NH2NH adsorbed on the MeCp-precovered Ir(211) surface (1.6 MeCp/nm²), surface cell area 1.82 nm²
functional: rev-vdW-DF2
remark: this method missed its lab check on clean surfaces; the clean surface's cell may differ in width
change in adsorption energy relative to the clean surface (positive = weaker binding): 0.28 eV

SiHI2 adsorbed on Si-terminated tetragonal MoSi2(112) precovered with 1.8 C6H6 per nm², 1.65 nm² cell
functional: optB88-vdW//rev-vdW-DF2
remark: the same calculation in rev-vdW-DF2 missed its lab check on clean surfaces; an adsorbed state may be short-lived; the clean surface's cell may differ in width
change in adsorption energy relative to the clean surface (positive = weaker binding): 0.03 eV

HCHO on Mo(110) in the presence of preadsorbed acac (2.3 ligands/nm²), 1.75 nm² cell, acac: acetylacetonate
functional: rev-vdW-DF2
remark: this method missed its lab check on clean surfaces; the layer has a lower arrangement that the search missed; the clean surface's cell may differ in width
change in adsorption energy relative to the clean surface (positive = weaker binding): 0.37 eV

CH3CHOH adsorbed on Ru(0001) precovered with 1.9 chd per nm², 1.59 nm² cell, chd: 1,3-cyclohexadiene
functional: optB88-vdW//rev-vdW-DF2
remark: the same calculation in rev-vdW-DF2 missed its lab check on clean surfaces; the clean surface's cell may differ in width
change in adsorption energy relative to the clean surface (positive = weaker binding): -0.01 eV